DFT results

[r²SCAN+rVV10] Ti-doped m-ZrO2 (P21/c), 12.5 cat% Ti, clamped to the polar phase's (001) plane at +2% biaxial strain, in its own lowest orientation, one quasi-random Zr28Ti4O64 cell: average Bader charge of Ti = 2.35 e, average Bader charge of Zr = 2.68 e, average Bader charge of O = -1.32 e
[r²SCAN+rVV10] antipolar orthorhombic (Pbca) ZrO2 with Ti on 9.38% of the cation sites, stress-free, one quasi-random Zr29Ti3O64 cell: average Bader charge of Ti = 2.35 e, average Bader charge of Zr = 2.69 e, average Bader charge of O = -1.33 e
[r²SCAN+rVV10] Ti-doped polar orthorhombic Hf0.5Zr0.5O2 (Pca2₁) with Ti on 6.25% of cation sites, (001) film at +2% biaxial strain, one quasi-random Hf15Zr15Ti2O64 cell: average Bader charge of Ti = 2.35 e, average Bader charge of Hf = 2.73 e, average Bader charge of Zr = 2.69 e, average Bader charge of O = -1.35 e
[r²SCAN+rVV10] Pbcn-phase Hf0.5Zr0.5O2 with Ti substituting 25% of the cations, stress-free, one quasi-random Hf12Zr12Ti8O64 cell: average Bader charge of Ti = 2.37 e, average Bader charge of Hf = 2.73 e, average Bader charge of Zr = 2.70 e, average Bader charge of O = -1.31 e
[r²SCAN+rVV10] Ti-doped m-ZrO2 (P21/c), 6.25 cat% Ti, clamped to the polar phase's (001) plane at 0% biaxial strain, in its own lowest orientation, one quasi-random Zr30Ti2O64 cell: average Bader charge of Ti = 2.35 e, average Bader charge of Zr = 2.68 e, average Bader charge of O = -1.33 e
[r²SCAN+rVV10] Ti-doped t-HfO2 (P42/nmc, 6.25% Ti on cation sites), clamped to the polar phase's (001) plane at -2% biaxial strain, in its own lowest orientation, one quasi-random Hf30Ti2O64 cell (remark: the tetragonal cell is distorted, and is tetragonal only on average): average Bader charge of Ti = 2.34 e, average Bader charge of Hf = 2.73 e, average Bader charge of O = -1.35 e
[r²SCAN+rVV10] Ti-doped m-ZrO2 (P21/c), 25 cat% Ti, stress-free, one quasi-random Zr24Ti8O64 cell: average Bader charge of Ti = 2.35 e, average Bader charge of Zr = 2.68 e, average Bader charge of O = -1.30 e
[r2SCAN meta-GGA] Ti5Si3 (pentatitanium trisilicide) (space group P63/mcm, No. 193): average Bader charge of Ti = 1.12 e, average Bader charge of Si = -1.87 e
[r²SCAN+rVV10] Ti-doped t-ZrO2 (P42/nmc, 12.5% Ti on cation sites), stress-free, one quasi-random Zr28Ti4O64 cell: average Bader charge of Ti = 2.34 e, average Bader charge of Zr = 2.70 e, average Bader charge of O = -1.33 e
[r2SCAN meta-GGA] TiB2 (space group P6/mmm): average Bader charge of Ti = 1.51 e, average Bader charge of B = -0.75 e
[r²SCAN+rVV10] Ti-doped t-HfO2 (P42/nmc, 12.5% Ti on cation sites), clamped to the polar phase's (111) plane at -2% biaxial strain, in its own lowest orientation, one quasi-random Hf28Ti4O64 cell (remark: the tetragonal cell is distorted, and is tetragonal only on average; the atoms moved further after the cell was relaxed, which leaves some stress): average Bader charge of Ti = 2.35 e, average Bader charge of Hf = 2.73 e, average Bader charge of O = -1.34 e
[r²SCAN+rVV10] Pbcn-phase HfO2 with Ti substituting 9.38% of the cations, stress-free, one quasi-random Hf29Ti3O64 cell: average Bader charge of Ti = 2.38 e, average Bader charge of Hf = 2.74 e, average Bader charge of O = -1.35 e
[r²SCAN+rVV10] monoclinic (P21/c) HfO2 with Ti on 37.5% of the cation sites, stress-free, one quasi-random Hf20Ti12O64 cell: average Bader charge of Ti = 2.35 e, average Bader charge of Hf = 2.72 e, average Bader charge of O = -1.29 e
[r²SCAN+rVV10] Ti-doped m-HfO2 (P21/c), 18.8 cat% Ti, stress-free, one quasi-random Hf26Ti6O64 cell: average Bader charge of Ti = 2.35 e, average Bader charge of Hf = 2.72 e, average Bader charge of O = -1.32 e
[r²SCAN+rVV10] non-polar orthorhombic (Pbcn) Hf0.5Zr0.5O2 with Ti on 12.5% of the cation sites, stress-free, one quasi-random Hf14Zr14Ti4O64 cell: average Bader charge of Ti = 2.38 e, average Bader charge of Hf = 2.73 e, average Bader charge of Zr = 2.70 e, average Bader charge of O = -1.34 e